DFT (PBEsol) gives Ga$_4$SbAs$_3$ [P$\bar{4}$3m, No. 215] an energy of mixing from GaSb and GaAs in the F-43m structure of 22.45 meV/atom.

DFT (r2SCAN) predicts that a neutral vacant In site (Va$_{In}$) in BiInO$_3$ (bismuth indate) [R32, No. 155] (30-atom simulation cell, with respect to the elemental phases) (remark: doubtful: it includes the strain energy of another functional's geometry) has a defect formation energy of 5.21 eV.

DFT (PBEsol) gives the (100) face of TiMo$_6$ [C2/m, No. 12] (8.9 Å thick film) a surface energy of 3.29 J/m².

DFT (r2SCAN) predicts that the (100) face of Be$_3$Ni [I4/mmm, No. 139] (4.7 Å thick film) (remark: doubtful: it includes the strain energy of another functional's geometry) has a surface energy of 2.50 J/m².

PET-OMat-S (machine-learned potential) gives neutral antisite Ga on the Sb sublattice (Ga$_{Sb}$) in GaBNSb [P3m1, No. 156] (36-atom simulation cell, with respect to the elemental phases) a defect formation energy of -0.17 eV.

DFT-LDA gives Mg$_2$SnZn$_3$S$_3$Se$_3$ [P31m, No. 157] (remark: doubtful: it includes the strain energy of another functional's geometry) an energy of formation of -0.74 eV per atom.

SevenNet-l3i5+D3(BJ) (machine-learned potential) gives LaY$_3$O$_4$I$_4$ [I4mm, No. 107] a bulk modulus of 31 GPa.

hybrid DFT (HSE06) gives the (100) face of HfTiO$_4$ (hafnium titanate) [I$\bar{4}$m2, No. 119] (7.8 Å thick film) a calculated smallest direct gap of 4.901 eV.

PW91 gives a slab model of the (110) surface of BaS (barium monosulfide) (thickness t ≈ 11 Å) an ionization potential of 3.64 eV.

WC gives Cd$_2$Mn$_3$Te$_5$ [Cm, No. 8] (remark: not the ground state) a largest spin moment on one atom of 4.737 μB.

PBE+D3(BJ) gives the (110) face of 3C-gallium monophosphide (13.5 Å thick film) a calculated band gap of 0.94 eV. Experiment gives bulk GaP (cubic, F-43m) a band gap of 2.26 eV (300 K).

DFT (r2SCAN) gives O substituting for N in θ-TaN [P-6m2] (25% O) a density of states within about 0.4 eV of the Fermi level of 0.318 states/eV per atom.

PET-OMAD-S (machine-learned potential) gives the (001) face of B20 AuBe (7.0 Å thick film) a surface energy of 1.28 J/m².

DFT (PBE) predicts that a neutral vacant Ta site (Va$_{Ta}$) (site 1 of 2) in ZrTa$_2$C$_3$ [Pmmn, No. 59] (24 atoms per supercell) has a density of states within about 0.4 eV of the Fermi level of 0.261 states/eV per atom.

DFT (PBEsol) gives In$_3$Al$_2$GaN$_6$ [C2/m, No. 12] (remark: doubtful: it includes the strain energy of another functional's geometry) an energy of formation of -0.46 eV per atom.

DFT (PBE) gives a neutral H interstitial in Ag2CuAl3 [P3m1] (24-atom cell, from the pure elements) a defect formation energy of 0.83 eV.

DFT (PBEsol) predicts that the (001) face of LiI (lithium iodide) [Fm$\bar{3}$m, No. 225] (5.9 Å thick film) has an ionization potential of 6.13 eV. Experiment gives LiI (Fm-3m) an ionisation energy of 7.3 eV (photoemission threshold).

DFT (PBE) predicts that the (100) face of SnSiO$_4$ [P$\bar{4}$2$_1$m, No. 113] (11.3 Å thick film) has an electron affinity of 5.50 eV.

DFT (PBEsol) gives the (11$\bar{2}$0) face of Y$_3$Si$_2$I [P$\bar{3}$m1, No. 164] (4.1 Å thick film) an electron affinity of 3.36 eV.

SevenNet-0 (machine-learned potential) gives the (11$\bar{2}$0) face of CoNiCu [P3m1, No. 156] (5.0 Å thick film) a surface energy of 1.95 J/m².

DFT (PBE) predicts that the (11-20) surface of CdHg2STe2 [P3m1] (4.5 Å film) has an ionization potential of 5.35 eV.

DFT-LDA gives the (100) surface of Pt2Si [I4/mmm] (9.8 Å film) (remark: doubtful: it includes the strain energy of another functional's geometry) a surface energy of 1.98 J/m².

DFT (PBEsol) predicts that neutral antisite Fe on the Cr sublattice (Fe$_{Cr}$) in FeCr$_2$S$_4$ (iron thiochromite) [Fd$\bar{3}$m, No. 227] (28 atoms per supercell) has a mean outward shift of the defect site's first shell of neighbours of -0.007 Å and a largest shift of a host atom of 0.035 Å.

DFT (PBEsol) predicts that a neutral Nb vacancy in ilmenite-type LiNbO3 [R-3] (40-atom cell, from the pure elements) has a defect formation energy of 16.61 eV.

r²SCAN+D3(BJ) predicts that S-site P (P$_{S}$) in demicheleite-(Cl) (bismuth thiochloride) (on 1 of 8 sublattice sites) has a net spin moment of the cell of 0.960 μB and a largest spin moment on one atom of 0.175 μB.

DFT (PBEsol) gives the (110) face of zinc-blende gallium mononitride [F$\bar{4}$3m, No. 216] (6.4 Å thick film) an ionization potential of 5.86 eV. When GaN (P63mc) is measured, the ionisation energy is 7.5 eV (p-type; sum of electron affinity and band gap).

MACE-MPA-0 (machine-learned potential) predicts that Tl$_2$As$_2$TiS$_6$ [P$\bar{3}$, No. 147] has an energy of formation of -0.53 eV per atom.

DFT-LDA gives the (100) surface of Pt2Mo-type VNi2 [Immm] (6.2 Å film) a work function of 4.60 eV.

DFT (PBEsol) gives neutral interstitial O (O$_{i}$) in NiO (nickelous oxide) [R$\bar{3}$m, No. 166] (28 atoms per supercell) a largest shift of a host atom of 0.705 Å.

DFT (r2SCAN) gives Y$_2$ScAlN$_4$ [I4/mmm, No. 139] (remark: doubtful) a mean electron mass of 0.33 electron masses.

DFT (PBE) gives Si-site Al (Al$_{Si}$) in β-trisilicon tetranitride (on 1 of 12 sublattice sites) (remark: doubtful: it includes the strain energy of another functional's geometry) a substitution energy of 1.12 eV.

DFT (PBE) gives Hf$_2$Sn$_2$S$_5$O$_3$ [Cm, No. 8] (remark: doubtful: the cell and its end members may not have kept one structure) an energy of mixing from HfSnO4 and HfSnS4 in the P-421m structure of 83.64 meV/atom.